Simulation summary

| crystal | case | functional | atoms-in-molecules (AIM) charge of the reacting Zr atom at the transition state [e] | atoms-in-molecules (AIM) charge of the reacting O atom at the transition state [e] | atoms-in-molecules (AIM) charge of the reacting S atom at the transition state [e] | atoms-in-molecules (AIM) charge of the reacting H atom at the transition state [e] |
|---|---|---|---|---|---|---|
| monoclinic ZrO2(-111), hydroxylated (4.5 bridging OH per nm²) | reaction BuSH → SBu* + H* (by S-H scission; BuSH = butanethiol), 1.33 nm² surface unit cell | r2SCAN+rVV10 | 2.65 | -1.23 | -0.47 | 0.40 |